Computed values

Ru₂NbV₃ [P4/mmm]; PBEsol; elastic constant C33 377.6 GPa; elastic constant C44 64.49 GPa; Drude plasma energy (mean over directions) 4.335 eV; Drude plasma energy (in the basal plane) 4.488 eV; Drude plasma energy (along c) 4.013 eV; resistivity times mean free path, ρλ (mean over directions) 9.242 10⁻¹⁶ Ω m²
MnCaF₆ [R3̄], [0001] axis strained uniaxially by -3%; HSE06; lattice constant a 5.641 Å; lattice constant c 13.64 Å; density 2.771 g/cm³; mean distance to the nearest neighbour 1.856 Å; shortest distance from Ca to its first shell of neighbours 2.260 Å; longest distance from Ca to its first shell of neighbours 2.260 Å; vs lab value: unstrained MnCaF6 (LiSbF6 type, R-3): a = 5.21, c = 14.13 Å, density 3.07 g/cm³ (powder, X-ray density)
K₂Cs₂OAt₂ [I4/mmm]; HSE06; lowest optical phonon at the zone centre (negative if imaginary) 27.40 cm⁻¹
Cd2Hg2ZnSe5 [R3m]; SCAN+rVV10 (remark: doubtful: it includes the strain energy of another functional's geometry); formation energy -0.47 eV per atom
Cu₂MgGeSe₄ [I4̄2m], [001] axis strained uniaxially by +1.5%; r2SCAN (remark: without LO-TO splitting); highest zone-center phonon 293 cm⁻¹
Al₅GaN₃P₃ [P3m1]; r2SCAN; formation energy -0.82 eV per atom
AuRb₂Cl [Fm3̄m]; HSE06; theoretical smallest direct gap 4.027 eV
NbAuAl2 [P4/mmm], -2% biaxial strain in the (100) plane; PBEsol+DMFT; theoretical band gap 0.00 eV
SnCsH₂Br [Cm]; HISS; theoretical smallest direct gap 3.168 eV; hole mass (harmonic mean over directions) 0.761 m_e; shear modulus (Hill average) 3.90 GPa; Young's modulus (Hill average) 10.31 GPa; Poisson's ratio (Hill average) 0.322; longitudinal speed of sound in a polycrystal 2.003 km/s
TlBiF₆ [R3̄]; PBEsol; lowest optical phonon at the zone centre (negative if imaginary) 66.06 cm⁻¹; mean electronic relative permittivity 3.109; long-wavelength refractive index (mean over directions) 1.763
α-B₆O; r2SCAN (remark: without LO-TO splitting); highest zone-center phonon 1156 cm⁻¹
C4Ge3Si3 [Imm2]; r2SCAN; volume 14.1 Å³ per atom